* Y2O3 glass, reaction Y-O + NH3 → Y-NH2 + H-O of one molecule with one Y-O bond, pre-reaction complex at one 2.19 Å bond chosen for its low TS energy, attacked Y coordinated by 6 O, leaving O by 3 Y at 113° and 124° to that bond: r2SCAN+rVV10 (remark: a learned potential made the glass; other bonds change too) net atomic charge on the attacked Y (Bader) 2.18 e, Bader charge on the leaving O atom -1.44 e, Bader charge q of the N from the incoming molecule -1.41 e, AIM charge on the hydrogen atom being transferred 0.48 e